[an optimally tuned hybrid (PBE-based)] Cs3AcF6 (space group P21/c): tuned fraction of short-range exact exchange = 43.0 %, position variance ⟨r²⟩ − ⟨r⟩² of the tuning Wannier function = 1.21 Å²